Computed values

[DFT (PBEsol)] tetragonal ordered AgFeRh4Al0.5Ga1.5 (space group I4/mmm, No. 139): AgFeRh4Al2–AgFeRh4Ga2 mixing energy (P4/mmm endmembers as reference) = -3.453 meV atom⁻¹, Voigt-Reuss-Hill Poisson ratio ν_VRH = 0.346, longitudinal acoustic velocity (polycrystalline average) = 5.396 km/s, v_t (polycrystal) = 2.621 km/s, θ_D from the mean sound velocity = 366.3 K
[HSE06 hybrid DFT] AgFeRh4AlGa (space group I-4m2) (remark: doubtful: it includes the strain energy of another functional's geometry): AgFeRh4Al2–AgFeRh4Ga2 mixing energy (P4/mmm endmembers as reference) = -0.723 meV atom⁻¹